First-principles data

r2SCAN meta-GGA gives TaMoC2 (C2/m) a mean distance from the Mo site to its 6 nearest neighbours of 2.217 Å.
rVV10 predicts that TiMoSe$_4$ (P2/m, No. 10) has a mean distance from the Mo site to its 6 nearest neighbours of 2.590 Å.